{"formula": "silver zinc fluoride Ag2ZnF5", "sg": "#9", "case": "Zn-site Hg, 1 in 4", "xc": "DFT-LDA", "remark": "doubtful: the average over energy may be far from the value at the Fermi level itself, and can even change the other way", "density of states within about 0.4 eV of the Fermi energy [states/eV per atom]": 0.453}
{"formula": "lanthanum yttrium rhodium germanide LaYRh2Ge4", "sg": "#12", "case": "Ge-site Sn (site 2 of 3), 1 in 16", "xc": "r²SCAN+SOC", "density of states within about 0.4 eV of the Fermi energy [states/eV per atom]": 0.394}
{"formula": "scandium ruthenium silver carbide Sc2RuAgC", "sg": "#123", "xc": "hybrid DFT (HSE06)", "density of states within about 0.4 eV of the Fermi energy [states/eV per atom]": 0.437}
{"formula": "lanthanum tantalum oxide LaTa4O12", "sg": "#229", "case": "neutral La self-interstitial, 34-atom cell", "xc": "DFT (PBEsol)", "density of states within about 0.4 eV of the Fermi energy [states/eV per atom]": 0.135}
{"formula": "Sc4BBr3Cl2", "sg": "#2", "case": "Br-site I (site 1 of 2), 1 in 9", "xc": "DFT (r2SCAN)", "density of states within about 0.4 eV of the Fermi energy [states/eV per atom]": 0.379}
{"formula": "La2PdAl2", "sg": "C2/m", "case": "Ni substituting for Al (4-fold site), 1 in 12", "xc": "DFT (r2SCAN)", "density of states within about 0.4 eV of the Fermi energy [states/eV per atom]": 0.736}
{"formula": "magnesium copper antimonide MgCuSb", "sg": "#62", "case": "Cu-site Pd, 1 in 8", "xc": "DFT (PBEsol)", "density of states within about 0.4 eV of the Fermi energy [states/eV per atom]": 0.184}
{"formula": "HfZrAg", "sg": "P4/nmm", "case": "Au substituting for Ag, 1 in 8", "xc": "BEEF-vdW", "density of states within about 0.4 eV of the Fermi energy [states/eV per atom]": 0.952}
{"formula": "intermetallic Sc2HfZn6", "sg": "#191", "xc": "r²SCAN+SOC", "density of states within about 0.4 eV of the Fermi energy [states/eV per atom]": 0.611}
{"formula": "intermetallic Ti5Sn3", "sg": "#193", "case": "Sn-site Y, 1 in 12", "xc": "DFT (r2SCAN)", "density of states within about 0.4 eV of the Fermi energy [states/eV per atom]": 0.908}
{"formula": "intermetallic CaPd2Sn", "sg": "#194", "case": "neutral Ca self-interstitial, 32-atom cell", "xc": "DFT (PBEsol)", "density of states within about 0.4 eV of the Fermi energy [states/eV per atom]": 0.460}
{"formula": "6R-TaSe2", "sg": "R3m", "xc": "r²SCAN+rVV10", "density of states within about 0.4 eV of the Fermi energy [states/eV per atom]": 0.547}
{"formula": "niobium iridium palladium silicide Nb2IrPdSi2", "sg": "#26", "case": "Si-site Zn (site 1 of 2), 1 in 8", "xc": "r²SCAN+SOC", "density of states within about 0.4 eV of the Fermi energy [states/eV per atom]": 0.430}
{"formula": "Mo4MgAl19", "sg": "C2", "case": "far pair", "xc": "r²SCAN+SOC", "density of states within about 0.4 eV of the Fermi energy [states/eV per atom]": 0.212}
{"formula": "lanthanum palladium indium silicide La2Pd3InSi4", "sg": "#115", "case": "neutral antisite In on the Si sublattice (site 2 of 3), 30-atom cell", "xc": "DFT (PBEsol)", "density of states within about 0.4 eV of the Fermi energy [states/eV per atom]": 0.351}
{"formula": "copper chromium tantalum sulfide Cu2Cr3TaS8", "sg": "#10", "case": "Cu-site Cd, 1 in 4", "xc": "DFT (PBEsol)", "remark": "not the ground state", "density of states within about 0.4 eV of the Fermi energy [states/eV per atom]": 0.259, "spin polarization near the Fermi level [%]": 2.91, "total magnetic moment per cell [Bohr magnetons]": 16.99, "largest on-site spin moment [Bohr magnetons]": 2.694}
{"formula": "BaCa3Al8", "sg": "R3m", "case": "neutral Ba-on-Ca antisite (next to 12 Al, 3 Ba and 1 Ca), 48-atom cell", "xc": "DFT (PBEsol)", "density of states within about 0.4 eV of the Fermi energy [states/eV per atom]": 0.516}
{"formula": "intermetallic Mg9AlPd4Cu2", "sg": "#1", "case": "far pair", "xc": "rMS-RPBEl", "density of states within about 0.4 eV of the Fermi energy [states/eV per atom]": 0.339}
{"formula": "zinc nickel selenide ZnNi2Se4", "sg": "#141", "xc": "r²SCAN+rVV10", "density of states within about 0.4 eV of the Fermi energy [states/eV per atom]": 0.608}
{"formula": "intermetallic TaW6Al", "sg": "#123", "case": "neutral Al vacancy, 32-atom cell", "xc": "DFT (PBEsol)", "density of states within about 0.4 eV of the Fermi energy [states/eV per atom]": 0.724}
{"formula": "Zr5FeSb3", "sg": "P63/mcm", "case": "Ni substituting for Fe, 1 in 4", "xc": "DFT (r2SCAN)", "density of states within about 0.4 eV of the Fermi energy [states/eV per atom]": 0.604, "spin polarization near the Fermi level [%]": 3.67, "total magnetic moment per cell [Bohr magnetons]": 5.128, "largest on-site spin moment [Bohr magnetons]": 2.461}
{"formula": "Sc5MoN6", "sg": "C2/m", "xc": "HSE12s", "density of states within about 0.4 eV of the Fermi energy [states/eV per atom]": 0.297}
{"formula": "Ga5Al3N6P2", "sg": "#8", "case": "Al-site B (site 3 of 3), 1 in 6", "xc": "DFT (r2SCAN)", "density of states within about 0.4 eV of the Fermi energy [states/eV per atom]": 0.030}
{"formula": "Sr3Cu2O7", "sg": "I4/mmm", "case": "Ba substituting for Sr (9-fold site), 1 in 12", "xc": "DFT (r2SCAN)", "density of states within about 0.4 eV of the Fermi energy [states/eV per atom]": 0.490}
{"formula": "intermetallic Ti4MoRu3", "sg": "#123", "xc": "hybrid DFT (HSE06)", "density of states within about 0.4 eV of the Fermi energy [states/eV per atom]": 0.441}
{"formula": "barium scandium zirconium oxide Ba3Sc2ZrO9", "sg": "#164", "xc": "DFT (PBEsol)", "density of states within about 0.4 eV of the Fermi energy [states/eV per atom]": 0.806}
{"formula": "intermetallic Mo4NiCuAl10", "sg": "#47", "case": "neutral Mo vacancy (site 1 of 3), 32-atom cell", "xc": "optPBE-vdW", "density of states within about 0.4 eV of the Fermi energy [states/eV per atom]": 0.404}
{"formula": "Si5C", "sg": "#36", "case": "C-site O, 1 in 6", "xc": "GFN1-xTB (tight binding)", "density of states within about 0.4 eV of the Fermi energy [states/eV per atom]": 0.156}
{"formula": "hafnium tantalum antimonide Hf2Ta3Sb4", "sg": "#8", "xc": "DFT-LDA", "density of states within about 0.4 eV of the Fermi energy [states/eV per atom]": 0.605}
{"formula": "intermetallic Sc3Ru2Ir", "sg": "#123", "case": "neutral antisite Ir on the Sc sublattice (next to 8 Ru), 24-atom cell", "xc": "TM", "density of states within about 0.4 eV of the Fermi energy [states/eV per atom]": 0.570}
{"formula": "YNi3Si2", "sg": "P6/mmm", "xc": "DFT (r2SCAN)", "density of states within about 0.4 eV of the Fermi energy [states/eV per atom]": 0.606}
{"formula": "Ir3Ni5Si8", "sg": "Cm", "case": "Pt substituting for Ir (6-fold site), 1 in 6", "xc": "r²SCAN-L", "density of states within about 0.4 eV of the Fermi energy [states/eV per atom]": 0.249}